First-principles data

Within rev-vdW-DF2//r2SCAN+rVV10, MoO2Cl2 adsorbed on a full inhibitor layer of butyltrihydroxysilane (bound by Si(nBu)(OH)3 + H* → SiC4H11O2* + H2O; 2.8 per nm²) on amorphous SiO2 with 4.1 OH per nm² (1.45 nm² cell) (remark: not checked against measurements; one patch of a glass that a learned potential made; the slab has a lower form) is found to have a molecular ΔE_ads (negative for binding) of -0.80 eV.

Within r2SCAN+rVV10, tetrakis(dimethylamido)hafnium adsorbed on a full inhibitor layer of acetylacetone (enol) (bound by Hacac + OH* → C5H7O2* + H2O; 3.6 per nm²) on OH-terminated amorphous Al₂O₃ (7.2 OH nm⁻²) (1.11 nm² cell) (remark: not checked against measurements; includes a rearrangement of the surface; one patch of a glass that a learned potential made; the slab has a lower form) is found to have a molecular ΔE_ads (negative for binding) of -0.73 eV.

Within r2SCAN+rVV10, H2O adsorbed on a full inhibitor layer of 3-hexyne (bound by hexyne → C6H9* + ½ H2; 3.2 per nm²) on pristine Ru(0001) (1.57 nm² cell) (remark: this method missed its lab check on layers' densities and losses) is found to have a molecular ΔE_ads (negative for binding) of -0.39 eV.

Within ωB97M-V//r2SCAN+rVV10, (diisopropylamino)silane adsorbed on amorphous Si₃N₄, surface groups: 4.3 NH₂/nm² + 4.3 NH/nm² (1.16 nm² cell) (remark: not checked against measurements; one patch of a glass that a learned potential made; the slab has a lower form) is found to have a molecular ΔE_ads (negative for binding) of -0.78 eV.

Within optB88-vdW//r2SCAN+rVV10, (cyclopentadienyl)tris(dimethylamido)hafnium adsorbed on a full inhibitor layer of HCOOH (bound by HCOOH + OH* → CHO2* + H2O; 6.7 per nm²) on OH-terminated amorphous HfO₂ (6.7 OH nm⁻²) (1.19 nm² cell) (remark: not checked against measurements; one patch of a glass that a learned potential made) is found to have a molecular ΔE_ads (negative for binding) of -1.26 eV.

Thiophene adsorbed on bare W(110) (1.13 nm² cell) was studied in r2SCAN+rVV10, where its molecular ΔE_ads (negative for binding) equals -3.07 eV.

Dicarbonyl(methylcyclopentadienyl)(nitrosyl)molybdenum adsorbed on O-terminated TiN(111) with 1 ML O on the sites of the next N layer and H on 1/3 of the O atoms (0.93 nm² cell) was studied in optB88-vdW//r2SCAN+rVV10 (remark: not checked against measurements), where its molecular ΔE_ads (negative for binding) equals -1.03 eV.